Simulation summary

When a F-for-O substitution (site 1 of 3) in lithium manganate(V) (Pmn21) (with 12.5% fluorine) is calculated with HSE06, the length of lattice vector a is 6.240 angstrom, the unit-cell edge length b is 5.469 angstrom, the cell parameter along the c axis is 4.941 angstrom, the average distance from the dopant site to its nearest neighbor is 1.918 angstrom and the change in cell volume per atom is 1.678 %.
When silver tin titanium sulfide (Ag2SnTiS4) (Pmn21) is calculated with PET-OMat-S (machine-learned potential), the Voigt–Reuss–Hill shear modulus is 8.36 GPa, the polycrystalline Young's modulus (Hill) is 23.39 GPa, the ν (Hill average) is 0.399, the polycrystalline longitudinal elastic wave velocity v_l is 3.405 km s⁻¹, the transverse elastic wave velocity in the polycrystal is 1.398 km s⁻¹ and the Θ_D (elastic) is 161.6 K.
When a Te-for-Cl substitution in K2MgCl2I2 (I4/mmm) (on 1 of 10 sublattice sites) is calculated with RS-DDH, the calculated E_gap (HOMO-LUMO) is 2.882 eV, the total spin moment m_s of the cell is 1 μ_B and the largest atomic spin magnetic moment is 0.503 μ_B.
We ran r2SCAN+SOC on a Ge-for-P substitution in BaGaP2O8 (P-3) (on 1 of 6 sublattice sites) and found that its D(E) averaged from about 0.4 eV below to about 0.4 eV above E_F is 0.735 states/eV per atom.